According to PBEsol, Hf2Ti2VN5 in I4/mmm (+2% biaxial strain in the (001) plane) has a (001) out-of-plane strain of -0.779 %.
According to rev-vdW-DF2, B6N5P in Cm (-1.5% biaxial strain in the (001) plane) (remark: doubtful: the result may have an error that comes from the set-up or the analysis) has a (001) out-of-plane strain of 4.009 %.
According to PBEsol, Ti$_{2}$HfCN$_{2}$ in I4mm, no. 107 (-1.2% (001) biaxial strain) has a (001) out-of-plane strain of 0.551 %.
According to PBEsol, layered perovskite Sr$_{2}$MoO$_{4}$ (+3% (001) biaxial strain) has a (001) out-of-plane strain of -2.341 %.
According to PBEsol, Cd$_{2}$SeTe in P-4m2, no. 115 (-0.8% (001) biaxial strain) has a (001) out-of-plane strain of 1.130 %.
According to PBEsol, MnCoNi$_{2}$ intermetallic in Pmmm, no. 47 (-2.4% (001) biaxial strain) (remark: not the ground state) has a (001) out-of-plane strain of 1.397 %.
At the r²SCAN level, calcium metaniobate (CaNb$_{2}$O$_{6}$) in P4$_{2}$/mnm, no. 136 (-3.6% (001) biaxial strain) shows a (001) out-of-plane strain of 2.518 %.
At the PBEsol level, tetragonal La4310 (-1.6% (001) biaxial strain) shows a (001) out-of-plane strain of 1.436 %.
At the PBEsol level, the indium gallium antimonide In$_{2}$Ga$_{3}$Sb$_{5}$ in I-4m2, no. 119 (+2.4% (001) biaxial strain) shows a (001) out-of-plane strain of -2.473 %.
According to PBE, Sc2Ru3Ni3C2 in P-4m2 (-2% biaxial strain in the (001) plane) has a (001) out-of-plane strain of 1.768 %.
At the PBE level, the copper zinc scandium selenide CuZn$_{2}$ScSe$_{4}$ in I-42m, no. 121 (-2% (001) biaxial strain) (remark: doubtful) shows a (001) out-of-plane strain of 2.626 %.
According to PBE, CdZn2S3 in I-4m2 (+1% biaxial strain in the (001) plane) has a (001) out-of-plane strain of -1.218 %.